First-principles data

AlIn$_{6}$Sb$_{7}$ (R3) | DFT-r2SCAN (remark: doubtful: so small a gap may close between the k-points) | theoretical band gap: 0.08 eV
GaAl$_{2}$InN$_{3}$Sb (P1) | DFT-PBEsol | theoretical band gap: 0.00 eV
PbSiO$_{4}$ (Pmn2$_{1}$) | DFT-PBE | theoretical band gap: 0.33 eV
PtHfSe$_{2}$Te$_{2}$, free-standing 2D crystal | HSE06@PBE | theoretical band gap: 0.51 eV